First-principles data

1. amorphous HfO2 with F (rearranged, 5.0 HF adsorbed per nm²), 1.20 nm² cell: r²SCAN+rVV10 (remark: a rebuilt layer, which a real surface needn't reach; from a provisional projection; one patch of a glass that a learned potential made) initial-state average ICOHP of the back bonds to Hf left unbroken, for surface F that gains 1 added H neighbors -4.32 eV, mean ICOHP of the intact F–Hf back bonds after modification, for surface F bonded to 1 added H -3.68 eV